Computed values

r²SCAN gives the CsCl-type NiAl Σ3 (111)[1-10] symmetric tilt boundary with Co replacing Ni (solute coverage of 1.76 nm⁻²) (remark: not checked against measurements) a segregation energy from the same sort of site in bulk NiAl (negative if bound) (most stable site) of -0.06 eV.